Calculated properties

As dangling bond (backed by one Al, one Ga and one In) with added S near the interface of Al$_{2}$O$_{3}$ on As-terminated In$_{0.5}$Ga$_{0.5}$As(001), 0.8 Å into the In0.5Ga0.5As from interface 2, the lower As-terminated (001) face of In0.5Ga0.5As against Al2O3 | HSE06 (remark: one site in one model; one charge is only metastable; a lower structure may be missing; the passivant also bonds to other atoms; this method missed its lab check) | thermodynamic charge transition level ε(+1/0) referenced to the In$_{0.5}$Ga$_{0.5}$As valence band maximum -0.09 eV
Si$_{32}$P$_{4}$O$_{74}$ model of phosphosilicate glass with one phosphorus atom per eight silicon atoms, reaction P-O + H2S → P-SH + H-O of one molecule with one P-O bond, at one 1.59 Å bond picked for a low transition state and for a low product, with the attacked P bonded to 4 O, and the leaving O to 1 P and 1 Si at an angle of 136° to the bond | rev-vdW-DF2 on r²SCAN+rVV10 geometries (remark: the same calculation in r2SCAN+rVV10 missed its lab check on reaction energies; the glass is a bond-switching model) | ΔE$_{rxn}$ (vs. free molecule + empty glass, negative = favourable) -0.18 eV
AlAs (aluminum arsenide), $\mathrm{V_{As}}$, net spin 0 μB at charge +3 and 1 μB at charge +2 | HSE06 (remark: one charge is never the lowest (negative U); such values missed their lab check) | full width at half maximum of the emission band at 0 K for electron capture at charge +3 0.16 eV
hydroxylated α-Al$_{2}$O$_{3}$(0001) (15.3 bridging OH/nm²), C atom (in C4H10AlO; bonded to 2 H, O and C) of the adsorbed product of the step O-AlEt2* + H2O2 → O-AlEt(OEt)* + H2O (earlier: AlEt3 monomer binds at O-H and loses Et as C2H6), coverage 0.73 per nm² | r²SCAN on r²SCAN+rVV10 geometries (remark: the product may have lower forms) | Bader effective charge of carbon in the ground state 0.58 e | Bader charge on C in the core-hole state, including the charge of the hole -0.53 e | ΔN$_{Bader}$ of the adsorbate (core-hole state minus ground state, overestimates charge transfer) 0.09
2H-MoS$_{2}$ (P63/mmc) substitutionally doped with technetium to 7.7×10²⁰ cm⁻³ (4.17% of the molybdenum sites), bulk layered crystal, periodic array of neutral dopants, at the undoped r2SCAN+rVV10 lattice, site symmetry mm2, no spin-orbit coupling | LAK on r²SCAN+rVV10 geometries (remark: not checked against measurements; another form is close in energy, and other methods may prefer it) | valence-band shift ΔE$_{v}$ relative to the undoped crystal, aligned at the host cores -0.032 eV | unfolded weight at the valence band edge E$_{v}$ 95 % | projection of the VBM state onto Tc 4.1 % | valence band edge spin splitting (minority minus majority) 0.055 eV
tetragonal germania, $\mathrm{Cd_{Ge}}$ | DD-RSH-CAM | full width at half maximum of the emission band at 300 K for electron capture at charge -1 0.63 eV
amorphous In-Zn-O with In:Zn = 2:1, O atom (neighbours Zn at 2.02 Å (which has 4 O), In at 2.17 Å (5 O), In at 2.20 Å (5 O), In at 2.43 Å (6 O)), defect-free, quenched sample 4, 1 eV broadening, energy scale calibrated to ZnO's measured peak | LAK with a full core hole on r²SCAN geometries (remark: not checked against measurements; a learned potential made the glass) | cross section at the 1st of 2 maxima in the O K-edge NEXAFS spectrum 1.08 Mb | O K-edge XAS intensity at the top of peak 2 of 2 (as a cross section) 0.82 Mb
InAlP2 (P-4m2) with Ge on 3.12% of the In sites (3.4×10²⁰ cm⁻³), ordered alloy, periodic array of neutral dopants, at the undoped r2SCAN lattice, no spin-orbit coupling | TASK on r²SCAN geometries (remark: not checked against measurements) | calculated mean energy of the minority-spin Ge s level in the gap (above the valence band edge) 2.26 eV | calculated bottom of the minority-spin Ge s level in the gap (above the valence band edge) 2.17 eV | calculated top of the minority-spin Ge s level in the gap (above the valence band edge) 2.36 eV | filling of the minority-spin Ge s level in the gap 0.0 % | share on Ge of the minority-spin Ge s level in the gap 28 %
Al in Fm-3m, adsorbed atomic F on the (111) surface, unreconstructed, with the B step (close-packed, with a triangular microfacet), on the vicinal (332) surface with terraces 13.1 Å wide, one F per 8.5 Å of step, with F in the terrace's middle, bonded to 2 Al of the terrace | RPBE on rescaled PBEsol geometries (remark: not checked against measurements) | E − E(most stable terrace site) 0.25 eV
interstitial-type O defect near the boundary of non-crystalline HfO$_{2}$ on non-crystalline In$_{2}$O$_{3}$, 3.0 Å into the amorphous HfO2 from interface 2, bonded to 3 Hf + 1 O at charge 0, bonded to 3 Hf at charge -2 | HISS (remark: one site in one model; a metastable level in HSE06; the same calculation in HSE06 missed its lab check) | 0/-1 trap level above the valence band edge of amorphous In$_{2}$O$_{3}$ 2.76 eV | -1/-2 trap level above the valence band edge of amorphous In$_{2}$O$_{3}$ 1.68 eV
4H-silicon carbide, $\mathrm{Al_{Si}}$–$\mathrm{F_{C}}$ pair, in its lowest form at each charge | HSE06 (remark: not checked against measurements) | relaxation volume for q = +2, E$_{F}$ at the VBM 6.5 Å³ | charge-state +2 relaxation volume, Fermi level pinned to the conduction band edge 7.3 Å³ | formation energy shift per percent of tensile biaxial (001) strain, q = +2, at E$_{F}$ = E$_{V}$ -216 meV/% | strain derivative of the defect formation energy for uniaxial stress along [100] (tensile strain positive), charge state +2, E$_{F}$ at the VBM, minimum over defect orientations -110 meV/% | formation energy change per unit tensile strain under [100] uniaxial stress, highest value over orientations, q = +2, E$_{F}$ at the valence band maximum -63 meV/%
ZnSe (zinc selenide), $\mathrm{Er_{Zn}}$ | r²SCAN with HSE06 band edges (remark: this method missed its lab check) | most positive stable charge 1 e | lower limit of the stable charge states 0.00 e